Compound  Space group  Case  Theory  Remark  Result  lab value
trigonal Cd$_3$SeTe$_2$  P31m  substitutional As on the Te site (site 1 of 2), dopant: As, 8.33%  r2SCAN  -  calculated widest gap near the Fermi level 0.807 eV; calculated gap between filled and empty levels 0.000 eV  -
monoclinic NbYO$_4$  P2$_1$  -  PBE  -  mean distance from Nb to its 7 nearest neighbours 2.090 Å  -
trigonal ordered Sn$_{0.25}$Ge$_{0.375}$Si$_{0.375}$  P3m1  substitutional Mn on the Si site (site 3 of 3), sublattice concentration 1/12  PBE  doubtful: the moment doesn't fit the electron count, so bands are partly filled on this k-mesh  net spin moment of the cell 3.446 μB; largest spin moment on one atom 3.259 μB  -
Al2Ga2SbAs3  Cmm2  -  PBEsol  -  volume 24.3 Å³/atom  -
Na3LiNb4N8  R-3m  -  MACE-MPA-0 (machine-learned potential)  -  volume 12.0 Å³/atom  -
rhombohedral ordered Ga$_{0.2}$Al$_{0.8}$Sb  R3m  -  MACE-MPA-0 (machine-learned potential)  -  volume 29.9 Å³/atom  -
tetragonal NiPtCo  I4mm  (110)-oriented surface, 3.7 Å thick layer  PBEsol  -  net magnetic moment 1.06 μB/atom  -
NbP  I41md  (110) surface, 3.5 Å film  PET-OMAD-S (machine-learned potential)  -  surface energy 2.35 J/m2  -
CdI2-type SnSe$_2$  -  2D slab, 4 monolayers  PBE+D3  -  ionization energy 5.97 eV  -
hexagonal Mo$_2$VNbS$_8$  P$\bar{6}$m2  neutral antisite Nb on the Mo sublattice, periodic cell with 36 atoms  rVV10  -  mean outward shift of the defect site's first shell of neighbours 0.035 Å; largest shift of a host atom 0.039 Å  -
monoclinic ordered W$_{0.5}$Mo$_{0.5}$Te$_2$  P2$_1$/m  -  optB88-vdW  -  formation energy -0.15 eV/atom  -
HfZrO4  Pc  neutral Hf-on-Zr antisite, 24-atom cell, from the pure elements  SevenNet-l3i5 (machine-learned potential)  -  formation energy -0.60 eV  -
TiTeSe  -  sheet  LDA  -  lattice constant a 3.531 Å; mean distance to the nearest neighbour 2.573 Å; height between the outermost atoms 3.264 Å; mean distance from Te to its 3 nearest neighbours 2.747 Å  -
tetragonal ordered Ba$_{0.5}$Sr$_{0.5}$Ti$_{0.5}$Hf$_{0.5}$O$_3$  I$\bar{4}$  -  r2SCAN  doubtful  hole mass (harmonic mean over directions) 1.370 m_e  -
rhombohedral InSe  R3m  2D slab, 1L  PBE+D3(BJ)  -  ionization energy 6.00 eV  -
orthorhombic NbScSi$_4$  Amm2  (010)-oriented surface, 3.6 Å thick layer  LDA  -  work function 4.52 eV  -
hexagonal Sn$_2$Cr  P6$_4$22  (0001)-oriented surface, 9.9 Å thick layer  PBEsol  -  work function 4.17 eV  -
orthorhombic NbVO$_5$  Pmc2$_1$  -  optB86b-vdW+U  -  mean electron effective mass 1.24 m_e  -
hexagonal HCdOCl  P6$_3$mc  (11$\bar{2}$0)-oriented surface, 9.1 Å thick layer  r2SCAN  -  distance between the film's outermost nuclei 8.033 Å; shortest distance between two atoms 0.964 Å  -
orthorhombic ordered Sn$_{0.5}$Ge$_{0.5}$O$_2$  Cmmm  (010)-oriented surface, 6.6 Å thick layer  PBEsol  -  ionization energy 7.72 eV  -
Fe2P-type Pt$_2$Ge  P$\bar{6}$2m  -  MACE-MPA-0 (machine-learned potential)  -  volume 15.7 Å³/atom  -
monoclinic Ag$_3$Ir$_3$Mo$_2$W$_4$  Pm  neutral vacant Mo site (next to 4 Ag, 4 Ir, 1 Mo and 3 W), relative to the pure elements, supercell of 24 atoms  r2SCAN  -  formation energy 1.72 eV  -
orthorhombic NiPdCoMn  Pmm2  (110)-oriented surface, 6.4 Å thick layer  PBEsol  -  density of states within about 0.2 eV of the Fermi level 0.956 states/eV per atom; spin polarisation near the Fermi level -61.61 %; largest spin moment on one atom 3.732 μB  -
CdInAlO4  R3m  -  PBEsol  -  lattice constant a 3.317 Å; lattice constant c 26.93 Å; density 6.178 g/cm³; mean distance to the nearest neighbour 1.995 Å; mean distance from Al to its 5 nearest neighbours 1.896 Å  -
Sr2PdO3  Immm  (001) surface, 6.4 Å film  PBE  doubtful: it includes the strain energy of another functional's geometry  surface energy 0.60 J/m2  -
tetragonal SnPb$_2$Se$_2$Te  I4/mmm  (110)-oriented surface, 9.2 Å thick layer  r2SCAN  -  electron affinity 3.60 eV  -
trigonal Ga$_2$CO  P3m1  (11$\bar{2}$0)-oriented surface, 8.3 Å thick layer  r2SCAN  doubtful  work function 5.18 eV  -
Ag  -  (111)-oriented surface, 7.0 Å thick layer  PBE+D3  doubtful: it includes the strain energy of another functional's geometry  surface energy 1.34 J/m2  Ag (Fm-3m): mean surface energy 1.1 J/m² (solid-vapour, at the melting point)
monoclinic ordered In$_{0.75}$Ga$_{0.25}$Te$_{0.5}$Se$_{0.5}$  Cm  2D slab, 2 monolayers  HSE06  -  calculated smallest direct gap 1.460 eV  -
rock salt SrO  -  (001)-oriented surface, 12.8 Å thick layer  PBEsol  -  ionization energy 3.64 eV  -
orthorhombic SnGePCl  Pmn2$_1$  2D slab, 1L  LDA  -  ionization energy 5.65 eV  -
Zn2CdHg3Te6  Cm  -  r2SCAN  -  formation energy -0.36 eV/atom  -